Calculated properties

At the PET-OMAD-S (machine-learned potential) level, tetragonal Si₅C₃Ge₂ (space group I4̄m2) (-0.8% equibiaxial strain in (001)) shows a lowest zone-centre optic mode frequency (negative when imaginary) of 73.51 cm^-1.